PET-OMat-S (machine-learned potential) run on PbIBr, sheet (remark: doubtful: the cell and its end members may not have kept one structure) finished: energy of mixing from PbI2 and PbBr2 as such sheets = 2.164 meV/atom